* CoNi3Si8 (space group Pmmm): LAK D(E) averaged from about 0.4 eV below to about 0.4 eV above EF 0.151 states/eV per atom
* Ti3NbSi8 (space group Cm), Mn substituting for Ti (site 1 of 2), 1 in 6: GGA-PBE lattice constant a 7.054 Å, cell length b 7.184 Å, length of lattice vector c 7.034 Å, ⟨dNN⟩ (dopant site, 10-fold coordination) 2.614 Å, lattice volume change on a per-atom basis -1.007 %
* cubic TiH (space group Fm-3m), V(Ti) (q = 0), 54-atom cell, H-rich: rSCAN (remark: doubtful: it includes the strain energy of another functional's geometry) defect formation energy 0.96 eV
* GeSi2C2Sn (space group Cm), (010) surface, 3.4 Å film: r²SCAN conduction band minimum below the vacuum level 3.60 eV
* trigonal Hf3WAl2C2 (space group P3m1), P(C) (next to 3 Hf and 3 W), 1 in 8: GGA-PBEsol D(E) averaged from about 0.4 eV below to about 0.4 eV above EF 0.342 states/eV per atom
* monoclinic ScInAl2N4 (space group P2/m), V(Sc) (q = 0), 32-atom cell, from the pure elements: GGA-PBEsol defect formation energy 8.21 eV
* cubic Cs4ZnCl6 (space group Im-3m), Br(Cl), 1 in 18: HSE calculated width of the largest electronic gap close to EF 4.627 eV, calculated ε(lowest unoccupied) − ε(highest occupied) 4.627 eV
* cubic BaSnO3 (space group Pm-3m): GGA-PBE aggregate compressional wave velocity VP 6.035 km s⁻¹, polycrystalline shear wave velocity 3.575 km s⁻¹, elastic-constant Debye temperature TD 482.4 K [experimental value: longitudinal speed of sound = 6150 m/s (cubic perovskite), transverse speed of sound = 3814 m/s (cubic, ceramic, ultrasonic pulse-echo), Debye temperature = 497 K (cubic, single crystal, calorimetric)]
* Si6Ge5Sn (space group P3m1), Co substituting for Si (site 3 of 6), 1 in 18: GFN1-xTB (tight binding) D(E) averaged from about 0.4 eV below to about 0.4 eV above EF 0.289 states/eV per atom
* orthorhombic Al4P3As (space group Amm2), Pb(Al) (next to 1 As and 3 P), 1 in 16: PET-OMAD-S (machine-learned potential) energy of substitution 1.98 eV
* monoclinic Sn2Ge2Se3Te (space group Pm), freestanding sheet, 1 layer: PBE0@PBE (remark: doubtful) conduction band minimum below the vacuum level 3.10 eV
* rhombohedral La4HfZr3O14 (space group R-3m): GGA-PBE ΔHf -3.50 eV atom⁻¹
* tetragonal Hf2GaSb3 (space group P-4m2), V(Sb) (q = 0) (9-fold site), 24-atom cell, from the pure elements: MACE-MPA-0 (machine-learned potential) defect formation energy 2.66 eV
* rhombohedral KLiTaNbO6 (space group R3): SevenNet-0 (machine-learned potential) elastic stiffness coefficient c11 107.6 GPa, elastic stiffness coefficient c12 39.73 GPa, elastic stiffness coefficient c13 22.12 GPa, elastic stiffness coefficient c33 164.0 GPa, elastic stiffness coefficient c44 -122.5 GPa, maximum phonon frequency at Γ (simulation cell) 898.8 cm-1
* hexagonal Pr2Ni2I (space group P6_3/mmc): GGA-PBE total magnetic moment per atom 1.03 μB/atom
* B1 AlN(110) surface, 7.2 Å film: HSE conduction band minimum below the vacuum level 3.39 eV [experimental value: AlN (P63mc): electron affinity = 1.9 eV]